Calculated properties

| Formula | Symmetry | System | Functional | Remark | Result |
|---|---|---|---|---|---|
| tetragonal CdHgMg2S4 | I-42m | lithium dopant on a magnesium site (LiMg), under the most favorable growth conditions for the defect | r²SCAN with HSE06 band edges | further charges may be stable | formation energy at the VBM for charge state +1 0.53 eV; formation energy at the VBM for charge state -1 1.70 eV |
| rhombohedral samarium oxyfluoride | - | nitrogen dopant on an oxygen site (NO) | r²SCAN with HSE06 band edges | further charges may be stable | no. of unpaired electrons for defect charge +3 2; no. of unpaired electrons for defect charge +2 1; no. of unpaired electrons for defect charge 0 1; no. of unpaired electrons for defect charge -1 0.00 |